Computed values

| Crystal | Symmetry | Case | Theory | Remark | Result |
|---|---|---|---|---|---|
| Sc2Pt4AlGe | No. 38 | neutral point defect Al_{Pt} (next to 1 Al, 2 Ge, 4 Pt and 4 Sc), calculated in a cell of 24 atoms | r2SCAN | - | average outward breathing displacement of the defect's nearest neighbours -0.024 angstrom; maximum displacement of a host atom from its unrelaxed position 0.375 angstrom |
| Na2TlNbO4 | I-42m | (100) surface, 8.8 Å film | r2SCAN | - | calculated energy gap 2.89 eV |
| HfTiSi2O8 | Immm | (001) surface, 9.6 Å film | MACE-MPA-0 (machine-learned potential) | - | surface energy γ 1.08 J m⁻² |
| Sr2HfTe4 | Pbam | (010) surface, 13.1 Å film | LDA | doubtful: it includes the strain energy of another functional's geometry | surface energy γ 0.60 J m⁻² |